{"compound": "(101) surface of α-cristobalite SiO2 with 4.9 Q³ silanols per nm²", "system": "reaction O-ZrI3* + H2O → O-ZrI2(OH)* + HI (co-reactant's ligand exchange; following O-H* + ZrI4 → O-ZrI3* + HI; the grafted Zr is bonded to one O and one OH of the surface), simulation box cross-sectional area: 1.63 nm2", "method": "rev-vdW-DF2//r2SCAN+rVV10", "remark": "not checked against measurements; includes a rearrangement of the surface", "binding energy of the reactant to the surface (negative if bound) [eV]": -0.98}
{"compound": "a (100) superlattice of anatase TiO2 and SiO2", "system": "2 and 2 cation planes in turn, stress-free, space group P2/m, the ideal anatase cell's axes", "method": "GGA-PBEsol", "remark": "the same calculation in r2SCAN+rVV10 missed its lab check", "soft-mode frequency along the a axis [cm-1]": 400, "soft-mode frequency (E ∥ b) [cm-1]": 268, "c-axis soft-mode frequency [cm-1]": 315, "relative contribution of the soft mode to the lattice dielectric constant along a": 0.23, "relative contribution of the soft mode to the lattice dielectric constant along b": 0.11, "fraction of the c-axis ionic permittivity due to the soft mode": 0.19}
{"compound": "glassy Zr2Al2O7", "system": "reaction Al-O + HCl → Al-Cl + H-O of one molecule with one Al-O bond, Al–O scission at a site chosen as representative, 2.08 Å bond, target Al bound to 5 O, leaving-group O shared by 2 Al and 2 Zr at 91°, 94° and 109° to the cleaved bond", "method": "r2SCAN on r2SCAN+rVV10 geometries", "remark": "the same calculation in r2SCAN+rVV10 missed its lab check on reaction energies; a learned potential made the glass; other bonds change too; the search is unsure in glasses with a metal; the molecule falls apart with no barrier", "net reaction energy E_rxn (reference: molecule in vacuum and empty glass matrix, negative values favorable) [eV]": 2.22}
{"compound": "dissociation of adsorbed SiH4 into SiH3* and H* on Si-terminated TaSi2(10-12) bearing 7.9 CH3O per nm²", "system": "slab area 1.53 × 10⁻¹⁴ cm² per cell", "method": "r2SCAN+rVV10//rev-vdW-DF2", "remark": "the same calculation in rev-vdW-DF2 missed its lab check on clean surfaces' barriers; the layer has a lower arrangement that the search missed; the surface itself rearranges; counts from the reactant's rearranged layer; the top may be too high, as its layer is in a higher form than the reactant's; the search may have missed a lower arrangement of the layer; may include a further rebuilding of the surface; any barrier to entering the layer is left out", "TS energy vs. gas-phase reactant [eV]": -0.09}
{"compound": "4H-SiC", "system": "P dopant on a C site paired with a B dopant on a C site, 4H polytype, charge 0, on the C site with 4 Si at 1.89 Å and the C site with 4 Si at 1.88 to 1.90 Å, atom: B with 4 Si at 1.89 to 1.91 Å, part of the defect", "method": "PBEsol ΔSCF on r2SCAN geometries", "remark": "such values missed their lab check, which had only other elements", "B 1s BE shift referenced to the boron-on-silicon defect with charge -1 [eV]": -3.18}
{"compound": "amorphous InGaZnO_x (In/Ga/Zn molar ratio 2/3/1)", "system": "In atom (bonded to 6 O at 2.12 to 2.36 Å), sample 3, generated by quenching, no defect introduced", "method": "r2SCAN with semicore states", "remark": "such values missed their lab check, which had only other elements; a learned potential made the glass", "QCC C_Q for In-115 [MHz]": 236}
{"compound": "TaC", "space_group": "Fm-3m", "system": "interstitial S, S takes a site of C and pushes that atom out, under 1 bar of S2, if no compound forms", "method": "r2SCAN+rVV10 on rescaled r2SCAN geometries", "remark": "not checked against measurements; the small cell strains the interstitial, raising its energy", "log10 of the sulfur solubility (atoms per host atom) at 100 °C": -89.3, "log10 of the sulfur solubility (atoms per host atom) at 400 °C": -51.4, "log10 of the sulfur solubility (atoms per host atom) at 800 °C": -33.8}
{"compound": "In atom dissolved interstitially in amorphous Ni55W45", "system": "optimized from starting points in the largest free-volume pockets, avg. over sites", "method": "RPBE on r2SCAN geometries", "remark": "not checked against measurements; a learned potential made the glass; other atoms move most in some hops; some hops end in hardly any well", "solution energy at the easiest hop's saddle against bulk In [eV]": 2.93}
{"compound": "amorphous InGaZnO_x (In/Ga/Zn molar ratio 1/3/2)", "system": "In atom (neighbours O at 2.09, 2.09, 2.14, 2.18 and 2.21 Å; nearest metal Ga at 3.25 Å; 2.48 Å from the defect) at interstitial H (charge +1; as a hydroxyl; nearest metals Zn at 2.4 Å, In at 2.5 Å, Zn at 2.6 Å, Ga at 2.8 Å and Zn at 3.5 Å)", "method": "LAK ΔSCF on r2SCAN geometries", "remark": "not checked against measurements; a learned potential made the glass; without the cell's charged background, about 0.2 eV higher per unit of positive charge", "ΔE_B(In 3d) with respect to the pristine-film In average [eV]": 0.39}
{"compound": "[Ti(C6H6O7)(OH)(H2O)2]⁰(aq)", "system": "distorted octahedral, doublet, ligand bound by 1 alcohol OH and 2 carboxyl O, protonated at carboxyl O and coordinated alcohol O; ligand, in any protonation state: citrate", "method": "ωB97M-V/SMD//B3LYP-D4 with no outer waters", "E(HOMO) [eV]": -8.020, "LUMO energy (may be a diffuse state) [eV]": 0.546, "ΔE_solv (continuum model) [kJ mol⁻¹]": -253.4, "electric dipole moment (μ) [D]": 20.83}
{"compound": "amorphous InGaZnO_x (In/Ga/Zn molar ratio 1/3/6)", "system": "O atom (bonded to 2 Ga and 2 Zn at 1.90 to 2.26 Å), sample 5, generated by quenching, no defect introduced", "method": "LAK on r2SCAN geometries", "remark": "such values missed their lab check; a learned potential made the glass", "¹⁷O quadrupole coupling C_Q (eQV_zz/h) [MHz]": 2.43}
{"compound": "AlTi2C", "space_group": "P6_3/mmc", "system": "MAX phase, relaxed shear along [-12-10] on (10-10)", "method": "r²SCAN", "interatomic distance of the Al-Al neighbours stretched most by the load at 17.5% strain in shear [angstrom]": 3.344, "interatomic distance of the Al-Al neighbours stretched most by the load at 21% strain in shear [angstrom]": 3.408, "interatomic distance of the Al-Al neighbours stretched most by the load at 22.8% strain in shear [angstrom]": 3.439, "interatomic distance of the Al-Al neighbours stretched most by the load at 24.5% strain in shear [angstrom]": 3.469}
{"compound": "reaction Ru(PhEt)(chd)* + O* → Ru(PhEt)* + cyclo[CH(O)CH2CH2CHCHCH]* on Ru(10-11)", "system": "PhEt: ethylbenzene, chd: 1,3-cyclohexadiene", "method": "RPBE//rev-vdW-DF2", "remark": "an adsorbed state has a lower form, perhaps behind a barrier; a lower path, on which other bonds change too, may exist; the path's real top is probably higher; only an estimate, as no saddle converged", "activation energy E_a (reference: reactants adsorbed separately) [eV]": 5.04}
{"compound": "bare rutile TiO2(110)", "system": "ordered monolayer of the phosphonic acid C12H11O3P (R-PO(OH)2 → RPO3H* + H*, R = biphenyl-4-yl, H* on a surface anion), 2.61 molecules per nm², 1 per cell", "method": "rev-vdW-DF2", "remark": "sensitive to the slab's thickness", "avg. no. of bonds to substrate [per molecule]": 2, "avg. bond length, adsorbate O to substrate Ti [angstrom]": 2.04}
{"compound": "initially clean Au(111) after adsorption of 13.7 F atoms per nm²", "system": "periodic surface cell, 0.87 nm² in area", "method": "r2SCAN+rVV10", "remark": "a rebuilt layer, which a real surface needn't reach; from a provisional projection", "initial mean ICOHP of intact Au–Au backbonds, surface Au later bonded to 1 added F [eV]": -0.67, "ICOHP_avg,after of retained Au–Au back bonds for surface Au coordinated by 1 added F [eV]": -0.68}
{"compound": "Mo substituting for Si at the (131) twin boundary in C54 TiSi2", "system": "substituting for Si 3.2 Å from the boundary plane, one solute atom per 0.73 nm², with a the shortest axis and c the longest", "method": "r²SCAN", "remark": "not checked against measurements", "solute binding energy relative to a substitutional site in bulk TiSi2, negative if bound [eV]": -0.26}
{"compound": "interstitial H in amorphous In-W oxide (In:W = 5:1)", "system": "165-atom sample no. 6, Fermi level at the conduction band minimum, against ½H2", "method": "HSE06", "remark": "a learned potential made the glass; not checked against measurements; includes a lasting rearrangement of the glass", "most-stable-site formation energy (charge -1, OH plus two adjacent trapped electrons) [eV]": -0.24}
{"compound": "glassy CaMgSi2O6", "system": "reaction Ca-O + H2 → Ca-H + H-O of one molecule with one Ca-O bond, at one 2.45 Å bond picked for a low product, with the attacked Ca bonded to 5 O, and the leaving O to 1 Si, 1 Mg and 1 Ca at angles of 98° and 137° to the bond", "method": "r2SCAN+rVV10", "remark": "barely checked against measurements; a learned potential made the glass; other bonds change too; probably about 0.2 eV too low, to judge by coupled cluster on molecules; the search is unsure in glasses with a metal", "TS energy (relative to the isolated molecule and bare glass) [eV]": 1.14}
{"compound": "decomposition of SiHCl3* to SiCl3* + H* on the Ni/Si termination of NiSi(111) in the presence of preadsorbed nickel (7.8 atoms/nm²)", "system": "slab area 1.16 × 10⁻¹⁴ cm² per cell", "method": "rev-vdW-DF2", "remark": "this method missed its lab check on clean surfaces' barriers; no saddle, as the path falls straight to the products", "maximum energy along the proposed reaction path, relative to the gas-phase reactant [eV]": -1.49}
{"compound": "pristine AlN (10-10) facet", "system": "surface Al atom (bonded to 3 N, and to C of the adsorbate; 0.2 Å above the adsorbate-free surface's top heavy atom) beside reacted SiMe3(NHSiMe3) (split into C5H16NSi2 (on Al and N) and CH3 (on Al)), at a coverage of 0.59/nm²", "method": "PBEsol ΔSCF on r2SCAN+rVV10 geometries", "remark": "its lab check passed, but had no case like this; other products may be lower", "Al 2p3/2 CLS relative to the substrate component [eV]": 0.33}
{"compound": "Zr(NMe2)4 adsorbed on Si(111), with one Cl on each top Si atom", "system": "0.87 intact molecules per nm²", "method": "r2SCAN+rVV10", "remark": "the gap nearly closes, so it's sensitive to the cell and method", "smallest interatomic distance between non-bonded adsorbate H and surface Cl atoms [angstrom]": 2.84, "largest Δd(Zr-N) on adsorption [angstrom]": 0.017}
{"compound": "amorphous Ta2O5 surface at a coverage of 4.7 OH per nm²", "system": "Cl atom (bonded to Mo; accepting an H bond from O; Cl-Mo 2.36 Å) of intact adsorbed MoO2Cl2, at a coverage of 0.79/nm²", "method": "PBEsol ΔSCF on r2SCAN+rVV10 geometries", "remark": "its lab check passed, but had no case like this; one small patch, and a learned potential made the glass; the surface is metastable, as it has a lower form", "Cl 2p3/2 BE (vs. E_vac of the adsorbate-free surface, one-point calibration to experiment) [eV]": 203.40}
{"compound": "(2×1) Si0.5Ge0.5(100) with one fluorine atom chemisorbed on each atom of the surface dimers", "system": "etch step (*Si)GeF3 + HF(g) → *SiH + GeF4(g) (HF breaking the last Ge-Si back bond; once the site has reacted with 2 F2), at the Ge that starts bonded to F at 1.70, F at 1.76, F at 1.76, F at 2.27 and Si at 2.37 Å, whose 2.37 Å bond breaks, 1.22 nm² cell", "method": "HSE06-D3(BJ)//r2SCAN+rVV10 with a ωB97M-V cluster correction", "remark": "r2SCAN+rVV10 missed its lab check on barriers; one random arrangement of the alloy", "activation energy from the adsorbed state [eV]": 2.17, "TS energy relative to isolated reactants [eV]": 1.88, "overall reaction barrier, taken as the greatest climb from any state to a later one on the energy profile including desorption [eV]": 2.17}
{"compound": "gas-phase CH3OH activation by Mo(C6H6)(CO)2 through oxidative addition to yield MoH(C6H6)(CH3O)(CO)2", "method": "transition-state theory with Eckart tunneling on ωB97M-V//ωB97X-D3(BJ)", "remark": "this method missed its lab check on rates; may be far slower at low pressure", "log10(k_∞/k_coll) at 100 °C": -9.1, "log10(k_∞/k_coll) at 200 °C": -8.4, "log10(k_∞/k_coll) at 300 °C": -7.8, "log10(k_∞/k_coll) at 400 °C": -7.4}
{"compound": "Ni", "space_group": "Fm-3m", "system": "free-standing [100] NW (diameter 0.59 nm), 9 atoms per unit cell, T = 300 K, transport along the wire axis", "method": "RPBE on rescaled PBEsol geometries", "remark": "not checked against measurements", "ballistic Landauer conductance at μ − E_F = -0.2 eV [G₀]": 3.93, "ballistic Landauer conductance at μ − E_F = -0.1 eV [G₀]": 3.50, "ballistic Landauer conductance at μ − E_F = +0.1 eV [G₀]": 6.02, "ballistic Landauer conductance at μ − E_F = +0.2 eV [G₀]": 5.56}
{"compound": "zincite (ZnO)", "system": "H at an interstitial site paired with a N dopant on an O site, spin magnetic moments of 1 and 0 μB in charge states +1 and 0, respectively, metastable in charge state 0", "method": "HSE06", "remark": "such energies were too low in their lab check", "E_em for electron capture at q = +1 (vertical, if radiative) [eV]": 1.07, "vertical hole photoionization energy of the defect in charge state +1 [eV]": 1.47}
{"compound": "one Ar atom on free-standing graphene with a V2 defect", "system": "physisorbed", "method": "r2SCAN+rVV10", "perpendicular distance to the sheet mid-plane [angstrom]": 3.14, "off-center distance from the middle of the defect, parallel to the surface [angstrom]": 0.03, "net Bader charge of argon [e]": -0.01, "shortest guest–sheet Ar–C distance [angstrom]": 3.59, "maximum displacement of the membrane atoms [angstrom]": 0.01, "net spin magnetic moment μ_s [μB]": 0.00}
{"compound": "COH* → OH* + C* on Rh(100)", "method": "harmonic transition-state theory on optB88-vdW//rev-vdW-DF2", "remark": "the same calculation in rev-vdW-DF2 missed its lab check on barriers", "log10 of the forward rate coefficient in s⁻¹ at 200 °C": 0.5, "log10 of the forward rate coefficient in s⁻¹ at 300 °C": 2.6, "log10 of the forward rate coefficient in s⁻¹ at 400 °C": 4.0, "log10 of the reverse reaction rate per site in s⁻¹ at unit coverages and 300 °C": -0.4}
{"compound": "reaction Ru(tmm)(CO)3* → Ru(CH2C(CH)CH2)(CO)3* + H* on Al-terminated RuAl(100) precovered with 6.2 CH3 per nm²", "system": "1.61 nm² cell, tmm: trimethylenemethane", "method": "optB88-vdW//rev-vdW-DF2", "remark": "the same calculation in rev-vdW-DF2 missed its lab check on clean surfaces' barriers; the barrier may be too high, as the path starts above the reactants' lowest state; the barrier may be too low, as DFT didn't follow the whole path", "E_TS − E_IS, with the adsorbed reactant as initial state [eV]": 1.82, "TS energy vs. gas-phase reactant [eV]": 0.99, "transition-state energy relative to that on the clean surface, both referenced to the gas phase [eV]": 1.36}
{"compound": "borophosphosilicate glass (Si28B6P4O75, B:P:Si = 3:2:14)", "system": "reaction P-O + HBr → P-Br + H-O of one molecule with one P-O bond, one representative 1.56 Å P–O bond in a 143° P–O–Si linkage, with 4 O ligands on the attacked P and 1 P and 1 Si on the leaving O", "method": "PBE0-D3(BJ) on r2SCAN+rVV10 geometries", "remark": "not checked against measurements; the glass is a bond-switching model; includes a lasting rearrangement of the glass", "E(pre-reaction complex) − E(empty glass) − E(free molecule) [eV]": -0.44}
{"compound": "m-HfO2", "system": "Ta dopant on a Hf site paired with a C dopant on an O site, charge 0, spin 1/2, on the O site with 4 Hf at a mean 2.20 Å, about C1 symmetry, nucleus: O with 3 Hf at 2.04 to 2.15 Å, 2.9 Å from the atom with the most spin", "method": "PBEsol on HSE06 geometries", "remark": "this charge is never the stable one", "¹⁷O Fermi contact term [MHz]": -6.77, "anisotropic ¹⁷O hyperfine coupling constant b (A∥ = a + 2b) [MHz]": -4.58, "quadrupolar coupling constant χ of oxygen-17 [MHz]": -0.55, "spin density integrated over the atom's Voronoi cell [electrons]": 0.032}
{"compound": "N_O in amorphous In-Ga-Zn-O (In:Ga:Zn = 1:1:4)", "system": "threefold O site in the pristine host, with Ga at 1.83 Å, Zn at 1.98 Å and In at 2.05 Å", "method": "HSE06", "remark": "a learned potential made the glass; not checked against measurements, and a related check on crystals missed; one site in one model; includes a lasting rearrangement of the glass", "(−1/+1) defect level above the top of the valence band [eV]": 1.97}